Computed values

crystal  symmetry  system  theory  remark  result
Mo₃Te₈Ti  P-6m2  -  rev-vdW-DF2  -  near-Fermi-level density of states (DOS, window half-width ≈ 0.4 eV) 0.295 states/eV per atom
GeSe₂Sn  -  nanosheet, +4.5% biaxial strain in its plane  rev-vdW-DF2  -  calculated band gap Eg 1.28 eV
Ca₂O₆TiZr  Fm-3m  -  HSE06  -  calculated band gap Eg 4.02 eV
CdI2  -  sheet  SCAN  -  VBM depth below vacuum 6.66 eV
CrLiRu₂  Fm-3m  -0.5% biaxial strain in the (001) plane  PET-MAD-S 1.6 (machine-learned potential)  -  atomic volume 12.1 Å3/atom
C₂N₃Nb₅  R-3m  +1% biaxial strain in the (10-10) plane  PET-OMAD-S (machine-learned potential)  -  atomic volume 10.9 Å3/atom
magnesium sulfide  P3m1  +2% biaxial strain in the (0001) plane, other dimensions held  PBE  -  strain-induced change in total energy 7.222 meV/atom; mean biaxial stress (tension positive) 2.405 GPa
chalcopyrite magnesium silicon nitride  I-42d  -2.4% biaxial strain in the (001) plane  PBEsol  -  lowest zone-centre optic mode frequency (negative when imaginary) 307.5 cm⁻¹
HfZrTi4N6  C2/m  +2.4% uniaxial strain along [001]  r2SCAN  -  a-axis length 15.88 Å; unit cell dimension b 3.069 Å; c-axis lattice parameter 5.469 Å; crystallographic density Dx 7.239 g/cm³; nearest-neighbor distance averaged over all atoms 2.160 Å; minimum distance from Zr to its nearest neighbors 2.245 Å
B₃CCrLu  Pbam  -  PBE  -  highest spin moment of any atom 0.000 μB
CdZnSSe  P3m1  -  LDA  -  atomic volume 22.6 Å3/atom
GeNiPd  Pmn2₁  -  optB88-vdW  -  near-Fermi-level density of states (DOS, window half-width ≈ 0.4 eV) 0.413 states/eV per atom
Heusler AlFe₂V  -  -  PBE  without LO-TO splitting  highest optical phonon frequency at Γ 375 cm⁻¹
Cs₄FP  Pmn2₁  +3% biaxial strain in the (001) plane  PBEsol  -  near-Fermi-level density of states (DOS, window half-width ≈ 0.4 eV) 0.308 states/eV per atom; strain-induced change in total energy 6.501 meV/atom; mean biaxial stress (tension positive) 0.801 GPa
As₂Nb₃V₃  R32  +1.6% uniaxial strain along [11-20]  PBE  -  strain-induced change in total energy 2.478 meV/atom; stress along the uniaxial loading direction (positive for tension) 3.330 GPa
Al₇GaN₈  P3m1  -  PBE  doubtful: it includes the strain energy of another functional's geometry  formation enthalpy -1.21 eV atom⁻¹
LiPd₃  Pm-3m  -  PBE  -  atomic volume 14.6 Å3/atom
ScSi₂V  Pmc2₁  +4.5% uniaxial strain along [001], other dimensions held  WC  -  near-Fermi-level density of states (DOS, window half-width ≈ 0.2 eV) 0.435 states/eV per atom
MoSeTe  P3m1  at 2 GPa  LDA  -  atomic volume 21.2 Å3/atom
SSe₂Zn₃  P3m1  -  GW (G0W0@PBE)  -  calculated band gap Eg 2.39 eV
CoFe₈Mn₃  R32  -  MEAM (force field)  -  bulk elastic modulus 170 GPa
CdMgO₄Zn₂  Pm  +3% shear strain between [100] and [010]  PBEsol  -  CBM effective mass 0.16 m_0
AgAuHg₂  Pmm2  -1.5% biaxial strain in the (001) plane  PET-OMAD-S (machine-learned potential)  -  atomic volume 18.6 Å3/atom
MoO₆W  -  nanosheet, -0.8% biaxial strain in its plane  PET-MAD-S 1.6 (machine-learned potential)  -  strain-induced change in total energy 1.403 meV/atom; average in-plane stress (tensile positive) -1.634 N/m
TiPt2NiSi4  Pm  +2% uniaxial strain along [010], other dimensions held  PBE  -  calculated band gap Eg 0.00 eV
tungsten trisulfide  P4/nmm  -  PBE+D3(BJ)  -  atomic volume 28.4 Å3/atom
As₂BGa₂Sb  P3m1  -  PBEsol  -  bulk elastic modulus 78 GPa
Al₂PSb  R3m  -1.5% biaxial strain in the (10-10) plane  LDA  -  atomic volume 23.8 Å3/atom
B2NAs  P3m1  -  SevenNet-l3i5 (machine-learned potential)  doubtful: it relaxed to a cell whose proportions differ from the given one's by over 8%  formation enthalpy 0.05 eV atom⁻¹
Cd₂Mg₂NiZn  F222  +2% uniaxial strain along [100]  PBEsol  -  atomic volume 17.6 Å3/atom
HfZr3S8  P4/mmm  at 5 GPa  PBEsol  -  a-axis length 4.310 Å; c-axis lattice parameter 12.19 Å; crystallographic density Dx 5.199 g/cm³; nearest-neighbor distance averaged over all atoms 2.635 Å
CsCl-type CsAu  Pm-3m  at 1 GPa  GLLB-SC  -  CBM effective mass 0.28 m_0